First-principles data

* V₆CN (P1̄, No. 2), partner: Cu(111), face: (1 -1 0): r2SCAN work of adhesion to Cu(111) by r2SCAN 3.43 J/m², wetting ratio with Cu(111) by r2SCAN 1.09